First-principles data

compound	case	functional	remark	oxygen K-edge absorption threshold shift ΔE relative to the same atom in the absence of the defect [eV]	O K-edge absorption centroid shift relative to the same atom without the defect [eV]
amorphous InGaZnO4	O atom (neighbours Ga at 1.85 Å (which has 4 O), Ga at 1.86 Å (4 O), Zn at 2.00 Å (4 O); 2.83 Å from the defect) at an O vacancy (charge +2; the missing O was bonded to 1 In and 2 Ga; nearest metals In at 2.1 Å, Ga at 2.6 Å, Ga at 2.7 Å, Ga at 2.8 Å and Zn at 3.0 Å)	r²SCAN with half a core hole	such values missed their lab check; a learned potential made the glass; includes a lasting rearrangement of the glass	-0.22	-0.09